Simulation summary

compound, symmetry, theory, calculated bandgap energy [eV]
BaThCl6, P42/m, r²SCAN+rVV10, 5.07
CsCuTe, P63/mmc, HSE06, 1.53